{"compound": "barium stannate", "space_group": "P21/c", "method": "DFT (r2SCAN)", "formation energy per atom [eV/atom]": -2.3}
{"compound": "titanium niobium germanide (TiNb2Ge)", "space_group": "Cmcm", "method": "DFT (r2SCAN)", "atomic volume [Å³ per atom]": 17}
{"compound": "triiron silicide", "space_group": "Fm-3m", "method": "DFT (r2SCAN)", "spontaneous magnetization [T]": 1.72, "spin polarization P at the Fermi energy [%]": -40, "experiment": "saturation magnetisation = 1.24 T"}
{"compound": "actinium osmium oxide (Ac2OsO6)", "space_group": "P21/c", "method": "DFT (r2SCAN)", "actinium electric field gradient (Vzz) [×10²¹ V/m²]": -21.0, "actinium electric field gradient (EFG) asymmetry parameter": 0.30}